formula	system	method	remark	gallium-69 contact hyperfine constant [MHz]	Ga-69 dipolar hyperfine constant A_dip (A∥ = A_iso + 2A_dip) [MHz]
alpha-gallium(III) nitride	(O_N–Mn_Ga) defect complex, charge +1, spin 2, about Cs symmetry, nucleus: Ga with 4 N at 1.94 to 1.95 Å, 3.11 Å from the atom with the most spin, mean of 2 alike	HSE06	the isotropic part lacks core polarization	13.7	1.03
beta-gallium(III) oxide	(O_i–Zr_Ga) defect complex, charge 0, spin 1/2, on the Ga site with 6 O at a mean 2.00 Å, about C1 symmetry, nucleus: Ga with 6 O at 1.86 to 2.18 Å, 3.35 Å from the atom with the most spin	PBEsol on HSE06 geometries	this charge is never the stable one; the isotropic part lacks core polarization	-28.9	1.09